Simulation summary

At the DFT-PBEsol level, BaAu2PbTe4 in I222 (remark: doubtful: it relaxed to a cell whose proportions differ from the given one's by over 8%; without LO-TO splitting) shows a highest zone-center phonon of 160 cm-1. According to DFT-HSE06, ordered Cd0.25Zn0.75Se in P-4m2 ((110) plane strained biaxially by -1.5%) has a strain normal to the (110) plane of 1.807 %. At the HSE12s level, Pt2ZnB in Imma shows a density of states within about 0.4 eV of the Fermi level of 0.197 states/eV per atom. At the DFT-r2SCAN level, MgPdZn in Amm2 shows a resistivity at 300 K of 8.4 μΩ cm.